First-principles data

PBEsol gives the band of the rock of CH3 bonded to N (mixed with the antisymmetric deformation of CH3 bonded to N; the highest in wavenumber of 3 such; one mode per cell) at the reacting site before the step O-H* + O-SiMe2(NMe2)* → (O)2SiMe2* + HNMe2 (earlier: SiMe2(NMe2)2 binds at O-H and loses NMe2 as HNMe2) on hydroxylated α-Al₂O₃(0001) surface with 15.3 bridging OH groups per nm² (1.4 nm² cell) (remark: not checked against measurements) an infrared intensity (per cell, field normal to the surface) of 5.1 km/mol.

HSE06 ΔSCF on r2SCAN geometries predicts that a Zn atom (neighbours O at 1.99, 2.00 and 2.06 Å; H at 1.66 Å; nearest metal Zn at 2.91 Å; 1.66 Å from the defect) at an O vacancy with one H 2.2 Å away (charge -1; as H on metal; the missing O was bonded to 2 In and 1 Zn; the metals nearest to the vacant site are Zn at 1.7 Å, In at 1.7 Å, In at 1.9 Å, Zn at 3.1 Å and Zn at 3.5 Å) in amorphous In-Zn oxide (In:Zn = 1:1) (remark: not checked against measurements; a learned potential made the glass; it may ionize in a larger cell; metals trap two of the electrons, and in HSE06 such forms are almost never as stable as charge +1; without the cell's charged background, about 0.2 eV higher per unit of positive charge) has a core-level Zn 2p binding-energy shift (relative to its element's mean in the defect-free film) of -0.45 eV.

r2SCAN gives polar Pca2₁ ZrO₂ with cation-site Nb and anion-site N fractions of 6.25% and 3.12% respectively (stress-free, one quasi-random Zr30Nb2O62N2 cell, uniform polarization reversal through the tetragonal structure) (remark: the same calculation in r2SCAN+rVV10 missed its lab check; real films switch at far lower fields) an intrinsic coercive field from the path's steepest slope (forward) of 7.9 MV/cm and an intrinsic coercive field from the path's steepest slope (backward) of 9.6 MV/cm.

PBEsol predicts that randomly placed Mo atoms on Ta sites in Ta [Im-3m] (6.0 per 100 lattice sites) has a density of states at the Fermi level of 1.1 states/(eV atom).